Computed values

| crystal | space group | system | functional | remark | result | measured |
|---|---|---|---|---|---|---|
| Sr₄Ca₄SiGe₃ | I4mm | - | optPBE-vdW | - | harmonic average of the effective mass of holes over crystal directions 0.341 m₀; Hill shear modulus 19.64 GPa; VRH-averaged elastic modulus E 49.00 GPa; max. Γ phonon freq. (computed cell) 243.6 cm-1; ΔE_mix vs. P4/nmm SrCaGe and P4/nmm SrCaSi 0.132 meV per atom; Poisson's ratio from the Hill-averaged bulk and shear moduli 0.248 | - |
| IrPdZnSn | I4̄m2 | neutral vacant Sn site, relative to the pure elements, supercell of 32 atoms | DFT (LDA) | doubtful: it includes the strain energy of another functional's geometry | formation energy 2.30 eV | - |
| K₂H₂SeS | P1 | - | DFT-PBEsol | - | mean S NN distance 1.356 Å | - |
| MgMoO₄ | C2/c | 2D sheet, layer number N = 1 | rVV10 | - | cleavage energy Ecl 0.43 J/m^2 | - |
| (101̄0)-oriented MgZnSSe surface | P6₃mc | 6.9-Å-thick slab | DFT-PBEsol | - | specific surface energy 0.50 J/m^2 | - |
| HfW₂TiO₈ | Immm | - | BLYP | - | theoretical band gap Eg 0.00 eV | - |
| ScFeC2 | P4/nmm | - | DFT-HSE06 | - | density of states within about 0.2 eV of the Fermi energy 0.290 states/eV per atom; spin polarisation near the Fermi level -35.49 %; max. atomic spin moment ms 2.697 μ_B | - |
| Na₂HgSnSe₄ | I4̄ | Ag replacing Hg, sublattice concentration 1/4 | r2SCAN+D3(BJ) | doubtful: it includes the strain energy of another functional's geometry | substitutional energy 0.75 eV | - |
| Ba₂Pd₄AuGe₃ | P4̄m2 | Zn replacing Au, sublattice concentration 1/4 | optPBE-vdW | doubtful: it includes the strain energy of another functional's geometry | substitutional energy -0.30 eV | - |
| MnAu₂Zn | - | film, in (110) orientation,, approximately 9 Å thick | DFT-r2SCAN | - | total magnetic moment per atom 1.13 μB/atom | - |
| (1 1 0)-oriented Co₂AgAl₃ surface | P4/mmm | 4.0-Å-thick slab | DFT (LDA) | doubtful: it includes the strain energy of another functional's geometry | specific surface energy 2.09 J/m^2 | - |
| Zr₅In₃ | Cmmm | Mg replacing In (next to 4 In and 8 Zr), 8.33% Mg substitution | mBEEF | - | density of states within about 0.4 eV of the Fermi energy 0.901 states/eV per atom | - |
| CsCeCuS₃ | Cmcm | Pr replacing Ce, sublattice concentration 1/6 | HISS | - | net μ_spin per cell 1 μ_B; max. atomic spin moment ms 1.793 μ_B | - |
| (0 1 0)-oriented Ti₂Pd₃ surface | Cmcm | 7.0-Å-thick slab | DFT-PBEsol | - | density of states within about 0.4 eV of the Fermi energy 1.013 states/eV per atom | - |
| (1 1 0)-oriented Mn₄Fe₂PtNi₃ surface | P4mm | 6.0-Å-thick slab | HISS | - | total magnetic moment per atom 2.45 μB/atom | - |
| (112̄0)-oriented AgCl surface | R3m | 8.4-Å-thick slab | DFT-HSE06 | - | theoretical smallest direct gap 3.070 eV | bulk AgCl (phase not stated): smallest direct gap 5.46 eV (4.2 K, exciton peak plus binding energy, optical absorption) |
| MnHgTe₂ | R3̄m | Al replacing Hg, sublattice concentration 1/7 | DFT (LDA) | doubtful: it includes the strain energy of another functional's geometry | substitutional energy 0.45 eV | - |
| HgGa₄As₄S | R3m | - | DFT-r2SCAN | - | theoretical smallest direct gap 0.668 eV | - |
| RbZn₄P₃ | R3̄m | Sb replacing P (4-fold site), sublattice concentration 1/12 | MS-PBEl | doubtful: it includes the strain energy of another functional's geometry | substitutional energy 0.87 eV | - |
| Zr₅SnSb₂ | C2/c | In replacing Sn, sublattice concentration 1/4 | DFT-r2SCAN | - | lattice constant a 12.57 Å; b 11.22 Å; c-axis lattice parameter 5.671 Å; ⟨d⟩ from the doped site to its 10 NNs 2.963 Å; change in average atomic volume 0.015 % | - |
| (1 0 1)-oriented MgPd₅Ag₄ surface | P4/mmm | 9.3-Å-thick slab | DFT-PBEsol | - | E_vac − EF 4.61 eV | - |
| In2GaP2Sb | I-4m2 | (100) surface, 6.3 Å film | HISS | - | ionization potential 5.07 eV | - |
| (1 0 1)-oriented Sr₂Cu surface | I4/mmm | 11.0-Å-thick slab | rev-vdW-DF2 | - | density of states within about 0.2 eV of the Fermi energy 0.879 states/eV per atom | - |
| La₆As₂SbBi₃ | P1̄ | Te replacing Bi (site 2 of 2), sublattice concentration 1/9 | vdW-DF2 | - | density of states within about 0.4 eV of the Fermi energy 0.202 states/eV per atom | - |
| VPd2Zn | P4/mmm | - | r2SCAN+D3(BJ) | - | ΔHf -0.39 eV/atom | - |
| Ga₃B₂As₅ | Imm2 | neutral vacant As site (next to 2 B and 2 Ga), relative to the pure elements, supercell of 50 atoms | mBEEF | doubtful: it includes the strain energy of another functional's geometry | formation energy 3.22 eV | - |
| BaLiCdGa₂ | C2 | - | r2SCAN+D4 | - | density of states within about 0.4 eV of the Fermi energy 0.546 states/eV per atom | - |
| Sn2SSe3 | Cm | sheet, 2 layers | HSE06+D3 | doubtful | electron affinity (EA) 4.98 eV | - |
| Sc₅AsSe₄ | Immm | - | DFT-r2SCAN | - | density of states within about 0.2 eV of the Fermi energy 0.536 states/eV per atom; Hill shear modulus 49.03 GPa; VRH-averaged elastic modulus E 124.0 GPa; Poisson's ratio from the Hill-averaged bulk and shear moduli 0.265; aggregate compressional wave velocity VP 5.529 km s⁻¹; polycrystalline transverse sound velocity 3.128 km s⁻¹ | - |
| (1 0 0)-oriented Ag₃Cu surface | P4/nmm | 8.5-Å-thick slab | DFT-PBEsol | - | E_vac − EF 4.43 eV | - |
| MnPt2Se6 | C2/m | sheet, 1 layer | r2SCAN+rVV10 | - | ionization potential 5.67 eV | - |
| In₃Ga₅Se₆S₂ | P3m1 | neutral interstitial Li, relative to the pure elements, supercell of 48 atoms | rVV10 | - | formation energy -0.68 eV | - |